Simulation summary

| Formula | Symmetry | Case | Theory | Remark | Result |
|---|---|---|---|---|---|
| ZrTaNb9 | No. 8 | - | WC | - | density of states within about 0.4 eV of the Fermi level 1.450 states/eV per atom |
| ZrGa2-type TiAl2 | - | Ag_{Ti}, x_Ag = 8.33% | DFT-HSE06 | - | density of states within about 0.4 eV of the Fermi level 0.344 states/eV per atom |
| Y2C2Se | No. 2 | Ta_{Y}, substituted fraction x = 1/12 | DFT-HSE06 | doubtful: the cell isn't fully relaxed | density of states within about 0.4 eV of the Fermi level 0.200 states/eV per atom |
| CaScPt2Al | I-4m2 | neutral Al vacancy, 45-atom cell | r2SCAN+SOC | - | density of states within about 0.4 eV of the Fermi level 0.503 states/eV per atom |
| Co2HfSi2 | No. 69 | - | DFT-r2SCAN | - | density of states within about 0.4 eV of the Fermi level 0.476 states/eV per atom |
| TiPt7 | No. 12 | Mo_{Ti}, substituted fraction x = 1/4 | rev-vdW-DF2 | - | density of states within about 0.4 eV of the Fermi level 0.930 states/eV per atom |
| SrFeB | No. 129 | Na_{Sr}, substituted fraction x = 1/8 | DFT-r2SCAN | - | density of states within about 0.4 eV of the Fermi level 0.493 states/eV per atom; spin polarisation near the Fermi level -32.17 %; net spin moment of the cell 8.82 μB; largest spin moment on one atom 1.102 μB |
| MnAgAl2 | No. 123 | - | r2SCAN+rVV10 | - | density of states within about 0.4 eV of the Fermi level 0.352 states/eV per atom; spin polarisation near the Fermi level -8.83 %; largest spin moment on one atom 3.082 μB |
| NbIr3 | Pm-3m | - | HSEsol | - | density of states within about 0.4 eV of the Fermi level 0.247 states/eV per atom |
| Ti5Ru4Al | No. 123 | neutral v_{Al}, 40 atoms/cell | SG4 | - | density of states within about 0.4 eV of the Fermi level 0.473 states/eV per atom |
| In2Al2N3P | No. 6 | neutral v_{N} (site 1 of 3), 32 atoms/cell | HSE12s | - | density of states within about 0.4 eV of the Fermi level 0.094 states/eV per atom |
| Co5PdHfGe4 | No. 38 | - | WC | - | density of states within about 0.4 eV of the Fermi level 0.751 states/eV per atom |
| enargite-type Cu3SbS4 | - | - | DFT (LDA) | - | density of states within about 0.4 eV of the Fermi level 0.253 states/eV per atom |
| HfZr4CN4 | I4mm | O substituting for N (site 2 of 4), 1 in 20 | DFT-PBEsol | - | density of states within about 0.4 eV of the Fermi level 0.280 states/eV per atom |
| La3CuAl3Si2 | No. 157 | neutral Cu_{i}, 27 atoms/cell | DFT-r2SCAN | - | density of states within about 0.4 eV of the Fermi level 0.381 states/eV per atom |
| Zr12V11BiC4 | No. 160 | - | DFT-PBEsol | - | density of states within about 0.4 eV of the Fermi level 1.169 states/eV per atom |
| Mo2CrPtN | No. 123 | neutral v_{Pt}, 30 atoms/cell | DFT-PBEsol | - | density of states within about 0.4 eV of the Fermi level 0.829 states/eV per atom; spin polarisation near the Fermi level 0.93 %; net spin moment of the cell 4.207 μB; largest spin moment on one atom 1.454 μB |
| ZrTi5C6 | No. 12 | P_{C} (site 1 of 2), substituted fraction x = 1/18 | DFT-r2SCAN | - | density of states within about 0.4 eV of the Fermi level 0.157 states/eV per atom |
| Ti2TaMo3 | No. 156 | - | HSE03 | - | density of states within about 0.4 eV of the Fermi level 0.825 states/eV per atom |
| V2WTa2C5 | R3m | neutral V vacancy (site 2 of 2), 40-atom cell | DFT-HSE06 | doubtful: the cells may differ in a second way, such as a distortion that only some of them made, so their differences needn't come from the stated change | density of states within about 0.4 eV of the Fermi level 0.281 states/eV per atom |
| TiNb15 | No. 221 | neutral v_{Nb} (site 4 of 4), 32 atoms/cell | rMS-RPBEl | - | density of states within about 0.4 eV of the Fermi level 1.312 states/eV per atom |
| FeCo2B | No. 62 | - | DFT-r2SCAN | - | density of states within about 0.4 eV of the Fermi level 0.634 states/eV per atom; spin polarisation near the Fermi level -56.52 %; largest spin moment on one atom 2.865 μB |
| WAl5 | No. 182 | Ir_{W}, substituted fraction x = 1/8 | optB88-vdW | - | density of states within about 0.4 eV of the Fermi level 0.227 states/eV per atom |
| Mo3S3I | R-3 | neutral I vacancy, 28-atom cell | vdW-DF-C09 | - | density of states within about 0.4 eV of the Fermi level 0.599 states/eV per atom |
| V2RhPt | No. 65 | neutral vanadium-on-Pt antisite, 32 atoms/cell | DFT-HSE06 | - | density of states within about 0.4 eV of the Fermi level 0.670 states/eV per atom |
| Ti6CoS2 | P31m | neutral S vacancy, 27-atom cell | v2-sregTM | - | density of states within about 0.4 eV of the Fermi level 0.930 states/eV per atom |
| La5Ir2Sb | No. 69 | neutral v_{La} (3-fold site), 32 atoms/cell | DFT-HSE06 | - | density of states within about 0.4 eV of the Fermi level 0.725 states/eV per atom |
| CaYPd4Ga2 | No. 187 | - | DFT-HSE06 | - | density of states within about 0.4 eV of the Fermi level 0.370 states/eV per atom |
| BaIrPtGa2 | P4/nmm | neutral Pt-on-Ir antisite, 30-atom cell | DFT-r2SCAN | - | density of states within about 0.4 eV of the Fermi level 0.420 states/eV per atom |
| YNi2Zn | Pmma | Pd substituting for Ni (11-fold site), 25% Pd | HISS | - | density of states within about 0.4 eV of the Fermi level 0.458 states/eV per atom |
| La3Rh2Ag2Ge4 | Immm | Pt substituting for Ag, 1 in 6 | r2SCAN+SOC | - | density of states within about 0.4 eV of the Fermi level 0.581 states/eV per atom |
| MnAu5In | No. 123 | - | DFT-PBEsol | - | density of states within about 0.4 eV of the Fermi level 0.429 states/eV per atom; spin polarisation near the Fermi level -25.55 %; largest spin moment on one atom 3.997 μB; orbital moment of the most magnetic element -0.033 μB |